Simulation summary

We ran DFT-r2SCAN on tetragonal PdCrTeO$_6$ (No. 102) and found that its volume is 10.9 Å³/atom.
We ran DFT-r2SCAN on V3W3B4 (Amm2) and found that its volume is 10.6 Å³/atom.